When LiBGeO4 (space group I-4) is calculated with r2SCAN, the theoretical smallest direct gap is 5.740 eV.